Computed values

the gas-phase reaction WOF<sub>2</sub>I<sub>2</sub> + HI → WOFI<sub>3</sub> + HF was studied in ωB97X-D3(BJ), where its W-I distance (new bond in the first product) equals 2.62 Å, its W-I Mayer bond order (new bond in the first product) equals 1.10, its Hirshfeld charge on the W in the first product equals 0.60 e, its H-F distance (new bond in the second product) equals 0.93 Å and its H-F Mayer bond order (new bond in the second product) equals 0.97.